Computed values

F (CN = 3) in HfO<sub>2</sub> (t = 4.6 nm) on a SiO<sub>2</sub> IL (t<sub>IL</sub> = 1.6 nm, dipole = +0.2 V)
functional: HSE06 trap levels in a Markov noise model with charge-sheet steps
log10 of the telegraph noise in µV: 2.55